Simulation summary

Calculations on PtGe2O4 (P21/c) with r2SCAN+rVV10 yield an average nearest-neighbor distance at the 2-coordinate Ge site of 1.859 Å.
Calculations on Cs4CdZnGe2 (C2/m) with r2SCAN yield an average nearest-neighbor distance at the 2-coordinate Ge site of 2.500 Å.